DFT results

Crystal, System, Method, Remark, Principal ⁷⁵As hyperfine value (smallest in size) [MHz], Principal ⁷⁵As hyperfine value (middle in size) [MHz], Principal ⁷⁵As hyperfine value (largest in size) [MHz]
GaAs, "Pd replacing Ga, charge 0, spin 3/2, about Td symmetry, nucleus: As with 3 Ga at 2.45 Å and 1 Pd at 2.46 Å, 2.46 Å from the atom with the most spin, mean of 4 alike", HSE06, the ground state is unsure; the isotropic part lacks core polarization; in a test radical the isotropic part was over 25% off the all-electron value, 47.4, 47.4, 131